{"formula": "ordered In0.5Ga0.5SbSeTe2", "sg": "Pm", "xc": "HISS", "remark": "doubtful: it includes the strain energy of another functional's geometry", "InSbSeTe2–GaSbSeTe2 mixing energy (R3m endmembers as reference) [meV per atom]": 25.64}